First-principles data

rev-vdW-DF2 gives NbWS4 [Cm, No. 8] (under uniaxial strain of -1.5% in the [010] direction) a calculated band gap of 0.00 eV. PBE gives Sr3CdPtO6 [R-3c] a calculated band gap of 1.97 eV. PBEsol gives BaHfAl4 [F-43m, No. 216] (+2% biaxial strain in (111), no Poisson relaxation) a calculated band gap of 0.00 eV. LAK gives InGa6AlN8 [Cm, No. 8] (under uniaxial strain of -3% in the [100] direction) a calculated band gap of 2.49 eV.